DFT results

hexagonal MoS₄W [P6̄m2], ε_biax = +1.6% in the (0001) plane
functional: optB88-vdW
electron effective mass m*: 0.66 m_0

rhombohedral Al₂HfO₆Sr [R32]
functional: TPSS
electron effective mass m*: 0.61 m_0

NiAs-type magnesium telluride [P6₃/mmc], ε_biax = +2% in the (101̄0) plane
functional: revPBE
electron effective mass m*: 0.29 m_0

monoclinic La₃O₆Sc [Cm], same cell size and shape as La₃YO₆
functional: PBE
electron effective mass m*: 1.94 m_0

GeS₈Sn₃, 2D slab, +2% uniaxial strain along the shortest lattice vector
functional: PBE
electron effective mass m*: 0.41 m_0

monoclinic BRbSe₃ [P2₁/c], ε_biax = +1.6% in the (100) plane
functional: PBE
electron effective mass m*: 0.83 m_0

tetragonal GeO₄Sn₃ [P4mm]
functional: LDA
electron effective mass m*: 0.29 m_0

orthorhombic BiSbTe₃ [Pmc2₁], ε_biax = +1.6% in the (001) plane
functional: PBE+D3(BJ)
electron effective mass m*: 0.10 m_0